GGA-PBEsol gives Ni2SSe (space group P-6m2, hexagonal) a lowest zone-centre optic mode frequency (negative when imaginary) of 93.85 cm⁻¹. r²SCAN predicts that BaAg2O2 (space group I4_1/amd, tetragonal) has a lowest zone-centre optic mode frequency (negative when imaginary) of 33.70 cm⁻¹. GGA-PBEsol predicts that In2AlSbAs2 (space group P3m1, trigonal) (+1.6% biaxial strain in the (0001) plane) has a lowest zone-centre optic mode frequency (negative when imaginary) of 30.90 cm⁻¹. GGA-PBE predicts that Al4P2AsSb (space group P-42m, tetragonal) (-3.6% uniaxial strain along [110], other dimensions held) has a lowest zone-centre optic mode frequency (negative when imaginary) of 81.40 cm⁻¹. SevenNet-l3i5 (machine-learned potential) gives Pt4GeSi3 (space group R3m, rhombohedral) a lowest zone-centre optic mode frequency (negative when imaginary) of -51.07 cm⁻¹. MACE-MPA-0 (machine-learned potential) gives HfNb3O8 (space group Immm) a lowest zone-centre optic mode frequency (negative when imaginary) of 69.12 cm⁻¹. SevenNet-0 (machine-learned potential) gives KLaZr2O6 (space group Pmm2, orthorhombic) a lowest zone-centre optic mode frequency (negative when imaginary) of 40.94 cm⁻¹. LDA gives SbAs (space group R3m) (+4.5% shear strain between [11-20] and [0001]) a lowest zone-centre optic mode frequency (negative when imaginary) of 111.9 cm⁻¹. SevenNet-l3i5 (machine-learned potential) predicts that Ta2W3C2N3 (space group Pm, monoclinic) has a lowest zone-centre optic mode frequency (negative when imaginary) of 54.58 cm⁻¹. GGA-PBE gives a freestanding sheet of tantalum diselenide (TaSe2) (+1% uniaxial strain in its plane, at right angles to a shortest lattice vector) a lowest zone-centre optic mode frequency (negative when imaginary) of 130.0 cm⁻¹. GGA-PBEsol gives MnFe3 (space group P4/mmm, tetragonal) a lowest zone-centre optic mode frequency (negative when imaginary) of 210.3 cm⁻¹. optB88-vdW gives ZnSnN2 (space group R-3m) (on the lattice of ZnGeN2) a lowest zone-centre optic mode frequency (negative when imaginary) of 157.6 cm⁻¹. PET-OMat-S (machine-learned potential) gives γ-zirconium monohydride (space group P4_2/mmc, tetragonal) a lowest zone-centre optic mode frequency (negative when imaginary) of 150.3 cm⁻¹. LDA gives PtNiSi (space group F-43m, cubic) a lowest zone-centre optic mode frequency (negative when imaginary) of 201.7 cm⁻¹. GFN1-xTB (tight binding) predicts that Si2GeSn (space group P3m1, trigonal) (+1% biaxial strain in the (0001) plane) has a lowest zone-centre optic mode frequency (negative when imaginary) of 35.24 cm⁻¹. GGA-PBE gives Ag3CuBr4 (space group R-3m, rhombohedral) a lowest zone-centre optic mode frequency (negative when imaginary) of -36.36 cm⁻¹.